Computed values

Q: What does r²SCAN+rVV10 give for the reaction Si-O + NH3 → Si-NH2 + H-O of one molecule with one Si-O bond in porous OSG (SiCOH) with CH3/Si = 2/3 (Si₂₇C₁₈O₄₅H₅₄ cell) (at one 1.63 Å bond picked for a low product, with the attacked Si bonded to 3 O and 1 C, and the leaving O to 2 Si at an angle of 138° to the bond, at the transition state) (remark: the glass is a bond-switching model)?
A: The imaginary frequency (rest of the glass fixed) is 38 cm⁻¹, the Si(attacked)–O(leaving) distance is 2.28 Å, the interatomic distance from the attacked Si center to the N of the reacting molecule is 1.87 Å, the distance between the N of the molecule and the transferred H is 1.07 Å and the O(leaving)–H(transferred) distance is 1.58 Å.

Q: What does r²SCAN+rVV10 give for the reaction Si-CH3 + H2S → Si-SH + CH4 of one molecule with one Si-CH3 bond in a-SiCN:H with 39 at.% H (modeled as Si₃₆N₂₂C₂₈H₅₄) (at one 1.87 Å bond picked for a low product, with the attacked Si bonded to 2 N and 2 C, and the leaving C to 3 H and 1 Si at angles of 109°, 110° and 114° to the bond, at the transition state) (remark: the glass is a bond-switching model; other bonds change too)?
A: The imaginary frequency (rest of the glass fixed) is 893 cm⁻¹, the Si(attacked)–C(leaving) distance is 2.37 Å, the interatomic distance from the attacked Si center to the S of the reacting molecule is 3.81 Å, the distance between the S of the molecule and the transferred H is 1.79 Å and the C(leaving)–H(transferred) distance is 1.31 Å.